Formula  Space group  Functional  Remark  Result
O13 Sc2 Te5  P-1, no. 2  r²SCAN+rVV10  -  bulk over shear modulus 1.42; longitudinal sound speed 4.38 km/s; transverse sound speed 2.64 km/s; mean sound speed 2.92 km/s; Debye temperature 361 K; minimum lattice thermal conductivity 0.93 W/(m K)
Ba3TmRu2O9  P63/mmc  r2SCAN  4f levels left out  energy above hull 0.0 meV/atom; density 7.15 g/cm³; net moment without 4f moments 0.00 μB per formula unit
Ce1 Tl1 Zn1  P63/mmc, no. 194  r2SCAN  -  formation energy -0.39 eV/atom
Cl6 K3 Np1  P21/c, no. 14  r²SCAN+rVV10 shifted to the HSE06 gap  -  onset of direct absorption at 1 per μm 5.03 eV; theoretical onset above band gap 1.22 eV; onset of direct absorption at 10 per μm 5.09 eV; direct absorption at 589 nm 0.00 per μm; efficiency of an ideal solar cell 0.5 μm thick by direct absorption 0.0 %